Simulation summary

GaSe monolayer, free-standing, with one top-side Se point vacancy and one Sn atom
functional: r2SCAN+rVV10
remark: not checked against measurements; may not be converged; a trap on the path costs more to leave; from below, a trap on the path costs more to leave; assumes that the spin changes freely
barrier to pass through the sheet from where it lands (from above): 2.42 eV
barrier to pass through the sheet from where it lands (from below): 0.83 eV

one Ga atom on unsupported monolayer 1H-MoS2 with a 21.8° tilt boundary of pentagon-heptagon pairs, Mo-Mo bonded
functional: RPBE on r2SCAN+rVV10 geometries
remark: not checked against measurements; assumes that the spin changes freely; leaving the opening costs more
barrier to pass through the sheet from where it lands: 0.62 eV

isolated Mo atom on suspended pristine graphene
functional: RPBE on r2SCAN+rVV10 geometries
remark: not checked against measurements; assumes that the spin changes freely
barrier to pass through the sheet from where it lands: 6.62 eV

one Cd atom on a free-standing h-BN monolayer with a four-atom vacancy (one B atom plus its three nearest neighbors removed)
functional: r2SCAN+rVV10
remark: not checked against measurements
barrier to pass through the sheet from where it lands: 2.37 eV

one Ag atom on free-standing monolayer 1H-WS2 with two S vacancies, one in each face and as close as they can be
functional: HSE06+rVV10 on r2SCAN+rVV10 geometries
remark: not checked against measurements
barrier to pass through the sheet from where it lands: 5.00 eV

one Sr atom on a perfect, vacancy-free 1T-SnS2 ML sheet (freestanding)
functional: RPBE on r2SCAN+rVV10 geometries
remark: not checked against measurements; a trap on the path costs more to leave
barrier to pass through the sheet from where it lands: 1.65 eV

Ti adatom on free-standing single-layer 1H-MoS2 containing three empty S columns about one ring
functional: RPBE on r2SCAN+rVV10 geometries
remark: not checked against measurements; assumes that the spin changes freely; leaving the opening costs more
barrier to pass through the sheet from where it lands: 2.03 eV

isolated Pt atom on a suspended pristine 1H-MoS2 monolayer
functional: rev-vdW-DF2 on r2SCAN+rVV10 geometries
remark: not checked against measurements
barrier to pass through the sheet from where it lands: 4.68 eV

single Zn atom on free-standing monolayer 1H-MoSe2 with a single Mo vacancy
functional: rev-vdW-DF2 on r2SCAN+rVV10 geometries
remark: not checked against measurements; leaving the opening costs more
barrier to pass through the sheet from where it lands: 0.00 eV

single Ni atom on unsupported graphene with a six-carbon pore, one hexagon in size, whose 6 pore-edge atoms are substituted by O
functional: r2SCAN+rVV10
remark: not checked against measurements; the saddle is unconfirmed; assumes that the spin changes freely
barrier to pass through the sheet from where it lands: 1.03 eV
barrier to pass through the sheet from its deepest site: 1.12 eV

one Bi atom on free-standing pristine monolayer 1H-WS2
functional: r2SCAN+rVV10
remark: not checked against measurements; assumes that the spin changes freely
barrier to pass through the sheet from where it lands: 9.06 eV

one Li atom on free-standing graphene with a Stone-Wales defect
functional: rev-vdW-DF2 on r2SCAN+rVV10 geometries
remark: not checked against measurements
barrier to pass through the sheet from where it lands: 3.29 eV

free-standing monolayer h-BN with a four-atom hole (one N and its three neighbours) whose 6 rim atoms each carry one H, plus one adsorbed Mg atom
functional: RPBE on r2SCAN+rVV10 geometries
remark: not checked against measurements
barrier to pass through the sheet from where it lands: 2.01 eV

Li adatom on freestanding h-BN monolayer with a B vacancy, biaxially stretched by 2%
functional: RPBE on r2SCAN+rVV10 geometries
remark: not checked against measurements; leaving the opening costs more
barrier to pass through the sheet from where it lands: 1.37 eV

single Pt atom on freestanding 1H-MoTe2 monolayer with an Te divacancy formed by removing the top and bottom Te atoms of one column
functional: rev-vdW-DF2 on r2SCAN+rVV10 geometries
remark: not checked against measurements; a trap on the path costs more to leave; leaving the opening costs more
barrier to pass through the sheet from where it lands: 0.59 eV

single Nb atom on freestanding 1H-MoSe2 monolayer with an Se divacancy formed by removing the top and bottom Se atoms of one column
functional: HSE06+rVV10 on r2SCAN+rVV10 geometries
remark: not checked against measurements; leaving the opening costs more
barrier to pass through the sheet from where it lands: 2.03 eV

one Pd atom on free-standing monolayer h-BN with a six-atom hole (one ring) whose 6 rim atoms each carry one H
functional: HSE06+rVV10 on r2SCAN+rVV10 geometries
remark: not checked against measurements; leaving the opening costs more
barrier to pass through the sheet from where it lands: 0.03 eV

one Ni atom on free-standing pristine monolayer 1H-WSe2, at 2% biaxial tension
functional: RPBE on r2SCAN+rVV10 geometries
remark: not checked against measurements
barrier to pass through the sheet from where it lands: 1.08 eV

one Co atom on free-standing graphene with a trivacancy
functional: r2SCAN+rVV10
remark: not checked against measurements; leaving the opening costs more
barrier to pass through the sheet from where it lands: 0.01 eV

one Mo atom on free-standing monolayer h-BN with a divacancy
functional: r2SCAN+rVV10
remark: not checked against measurements; assumes that the spin changes freely; leaving the opening costs more
barrier to pass through the sheet from where it lands: 1.25 eV

one Cr atom on free-standing monolayer graphene with a single C vacancy at 6% biaxial stretching
functional: HSE06+rVV10 on r2SCAN+rVV10 geometries
remark: not checked against measurements; leaving the opening costs more
barrier to pass through the sheet from where it lands: 1.02 eV

single Ir atom on unsupported 1H-phase MoS2 monolayer with one substitutional O at an upper-face S site
functional: rev-vdW-DF2 on r2SCAN+rVV10 geometries
remark: not checked against measurements
barrier to pass through the sheet from where it lands (from above): 2.30 eV
barrier to pass through the sheet from where it lands (from below): 2.85 eV

one V atom on defect-free freestanding single-layer GaS
functional: r2SCAN+rVV10
remark: not checked against measurements; a trap on the path costs more to leave; assumes that the spin changes freely
barrier to pass through the sheet from where it lands: 0.81 eV

Ir single atom + V_S(top) in free-standing 1T-PtS2 monolayer
functional: RPBE on r2SCAN+rVV10 geometries
remark: not checked against measurements; from below, a trap on the path costs more to leave
barrier to pass through the sheet from where it lands (from above): 2.10 eV
barrier to pass through the sheet from where it lands (from below): 0.96 eV